First-principles data

According to SevenNet-l3i5 (machine-learned potential), Sr2Sc2CAs2 (space group P-6m2) has a bulk modulus of 62 GPa.